First-principles data

Within transition-state theory with Eckart tunneling on PBE0-D3(BJ)//ωB97X-D3(BJ), the gas-phase ligand exchange via proton transfer MoCl4 + (CH3)3CNH2 → Mo((CH3)3CNH)Cl3 + HCl (remark: the same calculation in ωB97M-V missed its lab check on rates) is found to have a common logarithm of the high-pressure limiting rate coefficient in cm³ molecule⁻¹ s⁻¹ at 100 °C of -18.5, a common logarithm of the high-pressure limiting rate coefficient in cm³ molecule⁻¹ s⁻¹ at 200 °C of -17.7, a common logarithm of the high-pressure limiting rate coefficient in cm³ molecule⁻¹ s⁻¹ at 300 °C of -17.1 and a common logarithm of the high-pressure limiting rate coefficient in cm³ molecule⁻¹ s⁻¹ at 400 °C of -16.7.
Y-substituted Zn0.67Mg0.33O in the zinc blende structure, 4.17% of cation sites, charge-balanced by empty cation sites (2.08% of cation sites) (no applied stress, one SQS realization with cell contents Zn29Mg16Y2O48) was studied in HSE06 on r2SCAN+rVV10 geometries (remark: not checked against measurements), where its highest occupied level relative to that of the wurtzite phase, aligned at the anions equals -0.04 eV and its ΔE_c relative to wurtzite (anion-aligned) equals -0.13 eV.
Within scalar-relativistic r2SCAN, an isolated pair of neutral H and Hg atoms (lowest electronic state found, spin-unrestricted) is found to have a ⟨S²⟩ at 0.07 Å of 0.75, a ⟨S²⟩ at 0.1 Å of 0.75, a ⟨S²⟩ at 0.125 Å of 0.75, a ⟨S²⟩ at 0.15 Å of 0.75, a ⟨S²⟩ at 0.2 Å of 0.75 and a ⟨S²⟩ at 0.25 Å of 0.75.
Within r2SCAN+rVV10 in VASP, isobutane adsorbed on hydroxylated α-Al2O3(0001), with 15.3 bridging OH per nm² (not dissociated, surface concentration 0.73E14 cm-2) (remark: not checked against measurements) is found to have a ΔE_ads (negative means binding) of -0.38 eV.
Interstitial N (N_{i}) diffusion in cubic Pt (Fm-3m) (rate-limiting transition state for 3D diffusion, N adjacent to 4 Pt) was studied in DFT-r2SCAN (remark: run without spin, though r2SCAN would give the crystal moments; rough, from a coarse k-mesh), where its Ω_rel equals 13.6 Å^3.
A neutral Be atom on In's site in bare InP (001) slab with a mixed-dimer 2×4 reconstruction (2.77 nm² supercell) was studied in HSE06-D3(BJ)//r2SCAN+rVV10 (remark: r2SCAN+rVV10 missed its lab check; includes a rearrangement of the surface), where its segregation energy from the sixth atomic layer to the second atomic layer (a fourfold site next to one cation) (negative if favourable) equals 0.28 eV.
Within rev-vdW-DF2//r2SCAN+rVV10, the reaction [C2H5O]* + Hf(NMe2)4 → NMe2* + [C2H5O]Hf(NMe2)3 (Hf(NMe2)4 = tetrakis(dimethylamido)hafnium) at a full inhibitor layer of ethanol (bound by EtOH → C2H5O* + ½ H2; 6.7 per nm²) on bare W(110) (1.48 nm² cell) (remark: not checked against measurements) is found to have an E(adsorbed products) − E(separated reactants) of 0.34 eV.
Within HSE06 on r2SCAN geometries, an O atom (bonded to 3 Zn at 1.83 to 1.89 Å) in amorphous In-Ga-Zn oxide (In:Ga:Zn = 1:3:6) (defect-free, quenched sample 3) (remark: such values missed their lab check; a learned potential made the glass) is found to have a ¹⁷O quadrupolar coupling constant C_Q of 5.20 MHz.